amorphous Si3N4 with 4.3 NH2 and 4.3 NH per nm², reaction Mo(CO)6 → Mo(CO)5* + CO at a full inhibitor layer of 1,2,4-triazole (bound by triazole + NH2* → C2H2N3* + NH3; 3.4 per nm²), less one molecule per cell,, 1.16 nm² cell / r2SCAN+rVV10 (remark: not checked against measurements; its edge-sharing tetrahedra may be unusually reactive; one patch of a glass that a learned potential made; the slab has a lower form) / transition-state level, with the zero of energy at the separated reactants 0.91 eV / activation barrier relative to the adsorbed state 1.63 eV / increase in TS energy caused by the inhibitor, relative to the uninhibited surface, each at its best site 0.37 eV / ΔE$_{rxn}$ (separated reactants → adsorbed products) 0.26 eV / reaction energy to the fully separated products, referenced to the separated reactants 0.38 eV